First-principles data

hybrid DFT (HSE06) run on defect complex of C_O and H near the interface of amorphous Al2O3 on amorphous InGa3Zn2O8, 1.8 Å into the amorphous InGa3Zn2O8 from interface 1 (remark: one site in one model; one charge is only metastable; the passivant doesn't stay bonded at the defect; includes a wider rearrangement of the stack; an unsure charge correction; its depth differs with its charge; this method missed its lab check) finished: thermodynamic transition level ε(+5/+4) relative to the valence band maximum of amorphous InGa3Zn2O8 = 4.11 eV, thermodynamic transition level ε(+3/+2) relative to the valence band maximum of amorphous InGa3Zn2O8 = 4.06 eV
RPBE on r²SCAN+rVV10 geometries run on shorted capacitor of wurtzite Al0.67Sc0.33N (0001) on Pt(111) and under Au(111), 8 cation planes thick, ordered alloy with zigzag chains of the rarer cation, fcc Pt and fcc Au strained to fit the film, abrupt single-domain model, polarized toward the top interface (remark: not checked against measurements) finished: E_⊥ in the film (normal to the film plane, negative if opposing P) = -1.7 MV/cm